Simulation summary

(110)-oriented InTeS surface [P2_1/c] | r2SCAN+rVV10 | surface formation energy: 0.3 J m-2
(110)-oriented Mn2Co3Al surface [Cmmm] | DFT (r2SCAN) | surface formation energy: 2.5 J m-2
(0001)-oriented Tm5MgIn3 surface [P6_3/mcm] | DFT (r2SCAN) | surface formation energy: 1.2 J m-2
Mn4Fe3Al [P4mm], (100) surface | DFT (r2SCAN) | surface formation energy: 1.9 J m-2